We ran DFT (r2SCAN) on B6TeO12 (R-3) and found that its ρ is 2.79 g/cm3, its E_hull (compound itself excluded from the hull) is 56 meV per atom and its cohesive energy of the solid is 6.02 eV per atom. We ran DFT (PBEsol) on Nb2Ge (niobium germanide) (P4/nmm, No. 129) and found that its ρ is 8.51 g/cm3, its E_hull (compound itself excluded from the hull) is 78 meV per atom and its Fermi-level density of states is 0.55 per eV per atom. When La2CuSbS5 (Pnma, No. 62) is calculated with r2SCAN+rVV10, the ρ is 5.23 g/cm3, the E_hull (compound itself excluded from the hull) is 54 meV per atom and the cohesive energy of the solid is 4.94 eV per atom. When Li4Mg2GaAl (Cmm2) is calculated with DFT (r2SCAN), the ρ is 2.06 g/cm3, the E_hull (compound itself excluded from the hull) is 12 meV per atom, the cohesive energy of the solid is 2.21 eV per atom and the Fermi-level density of states is 0.28 per eV per atom. When Li3PbBi3ZnCl16 (P2, No. 3) is calculated with r2SCAN+rVV10, the ρ is 4.05 g/cm3, the E_hull (compound itself excluded from the hull) is 40 meV per atom and the cohesive energy of the solid is 3.04 eV per atom. We ran DFT (r2SCAN) on PmCu2BS4 (Ama2) and found that its ρ is 5.04 g/cm3 and its E_hull (compound itself excluded from the hull) is 37 meV per atom. We ran DFT (r2SCAN) on Ag2SiO3 (P212121) and found that its ρ is 6.01 g/cm3, its E_hull (compound itself excluded from the hull) is 13 meV per atom and its cohesive energy of the solid is 4.71 eV per atom. In the lab, it shows a density of 6070 kg/m³, or 6.07 g/cm³ (orthorhombic). We ran DFT (r2SCAN) on VGe2 (vanadium germanide) (P6222, No. 180) and found that its ρ is 7.52 g/cm3, its E_hull (compound itself excluded from the hull) is 95 meV per atom, its cohesive energy of the solid is 4.27 eV per atom and its Fermi-level density of states is 0.38 per eV per atom. When MnGe(BO3)2 (R-3, No. 148) is calculated with r2SCAN+U, the ρ is 4.42 g/cm3 and the E_hull (compound itself excluded from the hull) is -1 meV per atom. We ran DFT (r2SCAN) on Ta2H3 (tantalum hydride) (Pn-3m, No. 224) and found that its ρ is 13.74 g/cm3, its cohesive energy of the solid is 4.69 eV per atom and its Fermi-level density of states is 0.303 per eV per atom. We ran DFT (r2SCAN) on MnPdTe (manganese palladium telluride) (Pnma, No. 62) and found that its ρ is 7.90 g/cm3, its cohesive energy of the solid is 3.61 eV per atom and its Fermi-level density of states is 0.019 per eV per atom. When PaBi (Fm-3m) (no spin) is calculated with DFT (r2SCAN), the ρ is 11.70 g/cm3, the cohesive energy of the solid is 4.40 eV per atom and the Fermi-level density of states is 1.199 per eV per atom.